1. LuNi2Si2 (I4/mmm), r2SCAN structure: PBEsol ⟨vF⟩ 5.17 ×10⁵ m/s
2. aqueous cleavage of the Si-O bond of Si-OH at a corner of the cube Si8O12, whose other corners bear H (a cluster model of SiO2) by HF2⁻, 3 further explicit waters, etchant at 1 mol/L, associative path: LC-ωPBE-D3(BJ)/SMD//B3LYP-D4 (remark: this method missed its lab check) Gibbs free energy of association of the separated reactants into the reactant complex at 25 °C 19.8 kJ/mol, ΔG of the adduct intermediate with respect to the separate reactants at 25 °C 11.7 kJ/mol, ΔG_TS2 relative to the free reactants (Si-O breaking, T = 25 °C) 63.3 kJ/mol, G(product complex) − G(separated reactants) at 25 °C -16.1 kJ/mol